rev-vdW-DF2 run on V9Mo2 (C2/m), (110) surface, 4.0 Å film finished: calculated band gap = 0.00 eV
DFT-HSE06 run on orthorhombic Ba2Bi2Sn (Cmc2_1, No. 36), (100) face, film thickness 4.7 Å finished: calculated band gap = 1.36 eV
DFT-HSE06 run on tetragonal CuNbTi (P4/nmm, No. 129) finished: calculated band gap = 0.00 eV
DFT-HSE06 run on tetragonal FeKO4RbTl (I-4, No. 82) (remark: not the ground state) finished: calculated band gap = 2.23 eV
DFT-PBEsol run on Au2Al (I41/amd), (001) surface, 22.8 Å film finished: calculated band gap = 0.00 eV [observed: bulk Au2Al (phase not stated): band gap = 0 eV (metallic, no gap)]
DFT (LDA) run on orthorhombic AuPt4Zn3 (Fmm2, No. 42) finished: calculated band gap = 0.00 eV
DFT-HSE06 run on tetragonal SbY2 (P4/nmm, No. 129), (100) face, film thickness 11.0 Å finished: calculated band gap = 0.00 eV
DFT-PBEsol run on orthorhombic IrPZr (Pnma, No. 62), (100) face, film thickness 6.5 Å finished: calculated band gap = 0.00 eV